Simulation summary

Within PBEsol on HSE06 geometries, a Hg-for-Ga substitution in gallium nitride (charge +1, spin 1, about Cs symmetry, nucleus: Ga with 4 N at 1.93 to 1.94 Å, 1.94 Å from the atom with the most spin, mean of 2 alike) is found to have a ⁶⁹Ga quadrupole coupling constant of 7.55 MHz and a net unpaired spin inside the atomic Voronoi polyhedron of 0.000 electrons.